First-principles data

- Mg3ZnF8 [Cmmm], neutral F vacancy (site 3 of 3), 24-atom cell: PBEsol net spin moment of the cell 0.969 μB, largest spin moment on one atom 0.035 μB
- ordered GaP0.5Sb0.5 [Pmn21, No. 31], (100)-oriented surface, slab thickness = 6.2 Å: PBE electron affinity 4.5 eV